Calculated properties

Formula  Functional  Remark  ΔE (surface-bond-breaking vs lowest-energy intact configuration) [eV]
Mn_5 cluster on TiN(111) with NH at 100% of the next-layer N sites  r2SCAN+rVV10  an idealized termination; this method missed its lab check; reactions weren't searched for, so a lower one may exist  -3.80